[OFR2] RhCuF6 (space group Cm) (remark: doubtful: it includes the strain energy of another functional's geometry): relative energy vs. the C2/m ordering with 100% heteroatomic pairs = 30.35 meV per atom
[TM] monoclinic Cs4MgCdSn2 (space group C2/m), C2/m configuration, 33% heteroatomic pairs (remark: doubtful: it includes the strain energy of another functional's geometry): relative energy vs. the C2/m ordering with 100% heteroatomic pairs = 0.474 meV per atom